First-principles data

Ca5Bi (Cmmm, orthorhombic) | r²SCAN | elastic constant (C11) 38.3 GPa | elastic constant (C12) 19.7 GPa | elastic constant (C13) 18.7 GPa | elastic constant (C22) 43.7 GPa | elastic constant (C23) 11.9 GPa | elastic constant (C33) 30.6 GPa
Ca2LaAu3 (Cmmm) | r²SCAN | elastic constant (C11) 92.8 GPa | elastic constant (C12) 45.3 GPa | elastic constant (C13) 48.0 GPa | elastic constant (C22) 93.1 GPa | elastic constant (C23) 45.9 GPa | elastic constant (C33) 87.8 GPa
C24H32Br2N4O6 (P-1, triclinic) | r2SCAN+rVV10 | elastic constant (C24) 5.0 GPa | elastic constant (C25) -2.2 GPa | elastic constant (C26) -5.7 GPa | elastic constant (C34) 1.1 GPa | elastic constant (C35) 5.4 GPa | elastic constant (C36) -1.5 GPa
HfAsTe (Immm, orthorhombic) | r²SCAN | elastic constant (C11) 158 GPa | elastic constant (C12) 30.0 GPa | elastic constant (C13) 62.5 GPa | elastic constant (C22) 159 GPa | elastic constant (C23) 46.1 GPa | elastic constant (C33) 176 GPa